PBEsol gives a single Ru adatom on two layers of pseudomorphic Ru on Rh(111) (remark: the added element's arrangement is assumed) a closest Ru separation at the energetically most favourable adsorption site of 2.37 Å, a had at the global-minimum site (zero at the clean surface's outermost atom) of 1.72 Å, a Bader charge at the lowest-energy site of -0.06 e, a magnitude of the adatom's Hirshfeld magnetic moment (spin only) at the lowest-energy site of 0.00 Bohr magnetons and a ΔE(hcp − fcc) of -0.516 eV.
transition-state theory on rev-vdW-DF2//r²SCAN+rVV10 predicts that the reaction AsH3(g) → AsH2* + H* (dissociative adsorption; AsH2 goes to the Si atom and H to the Ge atom) at two bonded surface atoms (bare Si and bare Ge) on otherwise H-covered Si(110) (1.25 nm² cell) (remark: r2SCAN+rVV10 missed its lab check on barriers) has a log10 of the rate constant in s⁻¹ from the adsorbed state at 800 °C of 10.5 and a log10 of the rate constant in s⁻¹ from the adsorbed state at 1000 °C of 10.8.
r²SCAN+rVV10 predicts that the band of the torsion of SH bonded to Ge (one mode per cell) on Ge(100)-2×1 saturated with one SH and one H per dimer (SH groups aligned on one side of the row) (lateral cell size 1.3 nm²) has a ν̃_harm of 313 cm⁻¹ and a harmonic frequency with H replaced by D of 227 cm⁻¹.
PBEsol ΔSCF on r²SCAN geometries predicts that Au at an interstitial site in β-Si3N4 (charge +1, atom: N with 3 Si at 1.77 to 1.78 Å and 1 Au at 2.37 Å, 2.4 Å from the defect) (remark: such values missed their lab check) has a N 1s core-level shift relative to the same site in the perfect crystal of 0.90 eV and a ΔEB(N 1s) relative to the perfect-crystal N site average of 1.00 eV.